Calculated properties

* MgGeO3 [P2_1/m]: SevenNet-0+D3(BJ) (machine-learned potential) lowest zone-centre optic mode frequency (negative when imaginary) 82.40 cm⁻¹
* BaPbI [R-3m], +2% uniaxial strain parallel to [11-20]: rVV10 (remark: without LO-TO splitting) highest-frequency Γ mode without LO–TO splitting 112 cm⁻¹